Calculated properties

We ran PBEsol+D3 on the (110) surface of cubic BAs (F-43m) (8.5 Å film) and found that its conduction band minimum below the vacuum level is 4.64 eV.
When a 2D form of InSbSeTe2 (R3m, no. 160) (1 monolayer) is calculated with revPBE+D3(BJ) (remark: doubtful), the conduction band minimum below the vacuum level is 4.77 eV.
We ran r²SCAN on the Si_N defect in a sheet of BN (1 of 16 replaced) (remark: doubtful) and found that its conduction band minimum below the vacuum level is 4.18 eV.
We ran GGA-PBE on the (001) surface plane of low cristobalite (SiO2) (8.9 Å thick) and found that its conduction band minimum below the vacuum level is 4.58 eV. In experiments on SiO2 (amorphous), the electron affinity is 0.9 eV (300 K, approximate).
We ran GGA-PBE on a (100)-cut slab of HfO2 (thickness: approx. 9 Å) and found that its conduction band minimum below the vacuum level is 1.79 eV.
When the (100) surface plane of SrSbBr (Fdd2, no. 43) (6.2 Å thick) is calculated with PBE0@PBE (remark: doubtful: the cells may differ in a second way, such as a distortion that only some of them made, so their differences needn't come from the stated change), the conduction band minimum below the vacuum level is 3.44 eV.
We ran PBE+D3(BJ) on the (10-10) surface plane of wurtzite ZnTe (14.8 Å thick) and found that its conduction band minimum below the vacuum level is 3.16 eV. Experimentally, ZnTe (zincblende, F-43m) has an electron affinity of 3.53 eV (300 K).
When the (10-10) surface plane of NbSiC2 (P63mc, no. 186) (5.5 Å thick) is calculated with GGA-PBEsol, the conduction band minimum below the vacuum level is 4.89 eV.